low-density a-InGaZnO4 (ρ = 5.53 g/cm³), In atom (bonded to 5 O; 3.61 Å from the defect) at an O vacancy (charge +2; the missing O was bonded to 1 In and 2 Ga; nearest metals In at 2.1 Å, Ga at 2.6 Å, Ga at 2.6 Å, In at 3.3 Å and Zn at 3.4 Å) | r²SCAN (remark: such values missed their lab check, which had only other elements; a learned potential made the glass; the sign means little, as η is near 1) | ¹¹⁵In C_Q 164 MHz | quadrupole asymmetry parameter η 0.97
transformation of Si(OH)3(N(SiH3)2) into SiF(OH)3 and SiH3(NHSiH3) by reaction with HF under aqueous conditions, 1 M undissociated species in pure water, implicit solvent only | DLPNO-CCSD(T)/CBS//B3LYP-D4 plus ωB97M-V/SMD solvation (remark: checked against only a few measurements; the continuum hydrates HF too weakly) | Δ_rG(25 °C) -74.5 kJ mol⁻¹
the reaction Rh(cod)(Cp)* → Rh(Cp)* + cod* on Rh(111) precovered with 5.7 NH per nm², 1.57 nm² cell, cod: 1,5-cyclooctadiene | optB88-vdW//rev-vdW-DF2 (remark: the same calculation in rev-vdW-DF2 missed its lab check on clean surfaces' barriers; DFT didn't follow the whole path) | transition-state energy relative to the adsorbed reactant 2.20 eV | TS energy vs. gas-phase reactant 0.95 eV
amorphous In-Ga-Zn-O (In:Ga:Zn = 1:1:2), Ga atom (bonded to 4 O; 3.67 Å from the defect) at interstitial H (charge -1; as a hydroxyl; nearest metals Zn at 2.5 Å, Zn at 2.5 Å, Zn at 2.6 Å, Ga at 2.7 Å and In at 2.8 Å) | r²SCAN (remark: not checked against measurements; a learned potential made the glass; metals trap two of the electrons, and in HSE06 such forms are almost never as stable as charge +1; includes a lasting rearrangement of the glass; without the cell's charged background, about 0.2 eV higher per unit of positive charge; with the core hole its sign may differ) | Ga 1s XPS binding energy shift (initial-state approximation) referenced to the mean of all Ga sites in the defect-free film -0.07 eV | initial-state Ga 1s core-level binding energy shift relative to the same atom in the defect-free structure -0.02 eV
gas-phase dissociative ionization e⁻ + ZnMe(OAc) → Zn(OAc)⁺ + CH3 + 2 e⁻ | ωB97M-V//ωB97X-D3(BJ) (remark: not checked against measurements) | thermochemical threshold E_th(0 K) 11.12 eV
clean Mo(110) single-crystal surface, ordered monolayer of the alkyne C20H38 (R-C≡CH → RCC* + ½ H2, R = octadecyl), surface density 4.09 molecules per nm², 2 in each cell | rev-vdW-DF2 (remark: not checked against measurements) | energy of reaction per attached molecule starting from the unfunctionalised substrate and the gas (negative if downhill) -4.81 eV | reaction energy per unit area relative to the uncoated surface and gas-phase molecules (negative = favorable) -19.7 eV/nm² | work function of the surface without the monolayer 4.83 eV
non-crystalline HfO2 with 6.7 surface OH groups per square nanometer, MoCl5 adsorbed on a full inhibitor layer of (dimethylamino)trimethylsilane (bound by SiMe3(NMe2) + H* → SiC3H9* + C2H7N; 2.5 per nm²), 1.19 nm² supercell | HSE06-D3(BJ)//r²SCAN+rVV10 (remark: not checked against measurements; one patch of a glass that a learned potential made) | molecular adsorption energy, E(surface + molecule) − E(surface) − E(molecule) -0.94 eV
a 4-atom Rh cluster on Ru(0001), lowest flat-lying form | r²SCAN+rVV10 (remark: the program warned about an electronic state) | closest Rh···Rh contact within the cluster 2.64 Å | shortest interatomic distance to Ru in the surface 2.50 Å | net atomic charge summed over the cluster, Bader method -0.53 e | net Hirshfeld spin moment of the cluster 1.9 μ_B | metal–support adhesion energy of the whole cluster, with the free cluster held in its adsorbed shape (positive if bound) 13.33 eV
α-alumina in R-3c, No. 167, Rh in an interstitial position (Rh_i), M_tot = 0 μ_B at q = +3, M_tot = 1 μ_B at q = +2, metastable state at q = +2 | HISS (remark: such values missed their lab check) | vertical photoluminescence energy for electron capture at charge +3 3.52 eV | Franck-Condon photoionization energy for electron release from charge +2 6.92 eV | vertical luminescence energy for valence-band hole capture, initial defect charge +2 2.53 eV | vertical photoionisation energy for hole release from charge state +3 5.93 eV
gas-phase reaction Zr(N(CH3)2)4 → Zr(CH3NCH2)(N(CH3)2)2 + HN(CH3)2 | PBE0-D3(BJ) (remark: not checked against measurements) | enthalpy of reaction at 298 K 226.1 kJ mol⁻¹ | ΔS at 298 K and 1 bar 156 J/(mol K)
Ti (titanium) in P63/mmc, No. 194, B_i migration, highest-energy TS for 3D migration, B neighbors: 6 Ti | r²SCAN | net Bader charge of boron -2.00 e | Bader atomic volume of boron 15.8 Å³
In2O3 in the amorphous state, O atom (bonded to 4 In at 2.12 to 2.26 Å), sample 4, generated by quenching, no defect introduced | r²SCAN with semicore states (remark: such values missed their lab check; a learned potential made the glass) | electric quadrupole coupling constant C_Q of the O-17 nucleus 1.50 MHz
SiBr2Cl2 adsorbate on the Si termination of HfSi(210) (axis convention b < c < a) | detailed balance with unit sticking on optB88-vdW//rev-vdW-DF2 (remark: the same calculation in rev-vdW-DF2 missed its lab check on binding energies) | common logarithm of the desorption rate coefficient k_des in s⁻¹ at 200 °C 7.7 | common logarithm of the desorption rate coefficient k_des in s⁻¹ at 300 °C 9.2 | common logarithm of the desorption rate coefficient k_des in s⁻¹ at 400 °C 10.2
monolayer h-BN, reaction HfCl4 → HfCl3* + Cl* (dissociative adsorption), 1.35 nm² supercell | transition-state theory on HSE06-D3(BJ)//r²SCAN+rVV10 (remark: r2SCAN+rVV10 missed its lab check on barriers; the saddle may be that of another motion) | log10(r/s⁻¹) per free site from the gas at 1 Torr and 100 °C -30.8 | log10(r/s⁻¹) per free site from the gas at 1 Torr and 200 °C -24.3 | log10(r/s⁻¹) per free site from the gas at 1 Torr and 300 °C -20.0 | log10(r/s⁻¹) per free site from the gas at 1 Torr and 400 °C -17.0 | base-10 logarithm of the forward reaction rate constant (s⁻¹) from the adsorbed complex at 100 °C -25.5 | base-10 logarithm of the forward reaction rate constant (s⁻¹) from the adsorbed complex at 200 °C -17.8
one He atom on free-standing monolayer h-BN with a ten-atom hole (two fused rings) whose 8 rim atoms each carry one H, transition state for passage through the defect, whose two faces differ after relaxation, one taken as the upper | r²SCAN+rVV10 | height above the sheet's mid-plane -0.01 Å | in-plane distance from the defect centre 0.28 Å | Bader charge q on the He atom -0.01 e | minimum He(guest)–H(sheet) distance 2.15 Å | pore widening, taken as the average in-plane shift of the nearest atoms away from the guest 0.03 Å | maximum displacement of the membrane atoms 0.49 Å
CH3CHNCH3 adsorbate on IrSi(011) with Si termination, indexed with axes b < a < c | RPBE//rev-vdW-DF2 (remark: the same calculation in rev-vdW-DF2 missed its lab check on binding energies) | Gibbs adsorption energy within the harmonic approximation at 200 °C and 10 Pa 0.61 eV | Gibbs adsorption energy within the harmonic approximation at 300 °C and 10 Pa 0.87 eV | Gibbs adsorption energy within the harmonic approximation at 400 °C and 10 Pa 1.13 eV
wz-GaN with a cation-site La concentration of 8.33%, (0001) layer biaxially strained by -1%, one Ga44La4N48 quasirandom cell, no configurational averaging | r²SCAN+rVV10 (remark: this method missed its lab check) | ε_∞ perpendicular to c 5.76 | high-frequency dielectric constant parallel to the c axis 5.97
gaseous Si(NMe2)3(OMe), name: tris(dimethylamino)(methoxy)silane | ωB97X-D3(BJ) | center-to-ligand Si-N separation 1.716 Å | R_Si–O 1.653 Å | smallest ∠(N–Si–N) 106 ° | largest nitrogen–silicon–nitrogen bond angle 115 ° | minimum N-Si-O angle 103 ° | largest N–Si–O bond angle 114 °
w-Al0.75Sc0.25N with 6.25% O on the anion sublattice and 2.08% compensating vacancies on the cation sublattice, (0001) layer biaxially strained by -1%, one Al35Sc12N45O3 quasirandom cell, no configurational averaging | DFT-LDA (remark: the same calculation in r2SCAN+rVV10 missed its lab check) | thickness-mode electromechanical coupling coefficient kt² 12.8 %
methylated amorphous SiO2 as a model for SiOCH, with 2.8 Si–CH3 nm⁻² and 1.4 OH nm⁻², reaction O-H* + Ru(EtCp)2 → O-Ru(EtCp)* + EtCpH (Ru(EtCp)2 = bis(ethylcyclopentadienyl)ruthenium) at a full inhibitor layer of octylphosphonic acid (bound by OctPO3H2 + OH* → PC8H18O3* + H2O; 0.7 per nm²), supercell area 1.45 nm², p_gas = 10 Pa | transition-state theory on rev-vdW-DF2//r²SCAN+rVV10 (remark: not checked against measurements; one patch of a glass that a learned potential made; the slab may have a lower form; with estimated vibrations) | base-10 logarithm of the per-site net rate in s⁻¹ at 150 °C, assuming no competing reactions -23.1 | base-10 logarithm of the per-site net rate in s⁻¹ at 250 °C, assuming no competing reactions -17.9 | base-10 logarithm of the per-site net rate in s⁻¹ at 350 °C, assuming no competing reactions -14.4
gas-phase reaction Ga(SiCl3)Cl2 → GaCl2 + SiCl3 | PBE0-D3(BJ) | Ga-Si bond length to the leaving ligand in the reactant 2.385 Å | total Mayer-Wiberg bond order to the leaving ligand 0.81 | relaxed force constant of the bond that breaks 148 N/m | net Bader charge on the leaving group in the reactant -0.06 e | D_e to unrelaxed fragments 273 kJ mol⁻¹
gaseous HfF3(NMe2), name: (dimethylamido)trifluorohafnium | ωB97M-V//ωB97X-D3(BJ) | Hf 5d character of the excess-electron orbital in the relaxed anion 44 % | Hf 6s character of the excess-electron orbital in the relaxed anion 39 % | excess-electron orbital weight outside the occupied free-atom shells (relaxed anion) 10 % | root-mean-square radius of the excess electron's orbital at the optimized anion geometry 1.9 Å
GaAs(110) slab with 0.7 HF per nm² adsorbed on its originally bare surface, removal of one surface atom as GaF(g), 1.35 nm² surface cell | r²SCAN+rVV10 (remark: not checked against measurements; an upper bound) | ΔE_rem (minimum over sites found, any ligands supplied by the surface) 2.72 eV
monoclinic ZrO2 in P21/c, As on O's site, charge 0, spin 1/2, on the O site with 3 Zr at a mean 2.09 Å, about C1 symmetry, nucleus: Zr with 6 O at 2.03 to 2.27 Å and 1 As at 2.83 Å, 2.83 Å from the atom with the most spin | PBEsol on HSE06 geometries (remark: this charge is never the stable one; the isotropic part lacks core polarization) | ⁹¹Zr dipolar hyperfine term T (A∥ = a_iso + 2T) -3.22 MHz